## ZnEt2 adsorbed on bare Si0.5Ge0.5(100), with buckled dimers (p(2×2)), coverage 0.82 per nm², reacted: split into ZnC2H5 (on Ge) and C2H5 (on Si), 1 Zn-C bond opened
HSE06-D3//r²SCAN+rVV10 results
remark: the same calculation in r2SCAN+rVV10 missed its lab check; one random arrangement of the alloy; other products may be lower
E_ads for reactive adsorption from the gas phase (negative if exothermic): -2.98 eV